Computed values

1. GaSCl [Amm2], +1.5% biaxial strain in the (001) plane: r2SCAN+D3(BJ) CBM effective mass 0.32 m_e
2. Li12As2BiP [Imm2], -3.6% uniaxial strain along [010], other dimensions held: PBEsol CBM effective mass 0.27 m_e
3. Ta₄Ir₅P₅ [I4̄, no. 82], P = 4 GPa: r2SCAN (remark: doubtful) CBM effective mass 0.38 m_e
4. C34H44 [P-1], at 1.5 GPa: BEEF-vdW CBM effective mass 3.76 m_e
5. Mg₇MnO₈ [P4/mmm, no. 123]: r2SCAN (remark: doubtful) CBM effective mass 0.55 m_e
6. C₁₂H₁₆CdN₂O₈ [C2/m, no. 12], P = 6 GPa: rVV10 CBM effective mass 1.45 m_e
7. Ag₂LiSbSe₄ [I4̄2m, no. 121]: HSE06 CBM effective mass 0.18 m_e
8. NaBiS₂ [R3m, no. 160]: WC CBM effective mass 0.22 m_e
9. BaScLiTe₃ [P2₁/m, no. 11]: r2SCAN CBM effective mass 0.53 m_e
10. Rb2LaReN4 [I-4], on the lattice of K2LaReN4: PBEsol CBM effective mass 0.69 m_e
11. CaPb₂Te₃ [Immm, no. 71]: mBJ CBM effective mass 0.19 m_e
12. LiCuGa₂Se₂S₂ [C2, no. 5]: HSE06 CBM effective mass 0.21 m_e
13. Mg₂CdZnO₄ [P3m1, no. 156], (0001) in-plane biaxial strain of +2.4%, no out-of-plane cell relaxation: rSCAN CBM effective mass 0.28 m_e
14. Hf₃Pt₂S₇Se₃ [P3m1, no. 156]: r2SCAN+D3(BJ) CBM effective mass 0.65 m_e
15. GdScO₃ [P6₃/mmc, no. 194]: r2SCAN CBM effective mass 0.93 m_e
16. La₂Hf₂O₇ [C2/m, no. 12]: PBEsol CBM effective mass 0.52 m_e
17. Au₂WS₄ [I4̄2m, no. 121]: LDA CBM effective mass 0.31 m_e
18. Rb₂TaNbO₆ [Imm2, no. 44], using the K₂TaNbO₆ cell parameters: r2SCAN+rVV10 CBM effective mass 0.48 m_e
19. C6H2B2Cl2Se4 [P-1], at 2 GPa: r2SCAN+D3(BJ) CBM effective mass 1.06 m_e
20. GaInO3 [R3m]: r2SCAN CBM effective mass 0.16 m_e
21. GaSiGe₂C₃N [Pm, no. 6]: r2SCAN+D3(BJ)-ATM CBM effective mass 0.36 m_e
22. Mg₂Zn₃Se₅ [Imm2, no. 44]: mTASK CBM effective mass 0.23 m_e
23. InS [P6₃/mmc, no. 194]: rev-vdW-DF2 CBM effective mass 0.13 m_e; vs experiment: InS (orthorhombic, Pnnm): electron mass 0.4 m_e
24. PbZrO₃ [Pbam, no. 55], (001) in-plane biaxial strain of +1%: HSE06 CBM effective mass 0.37 m_e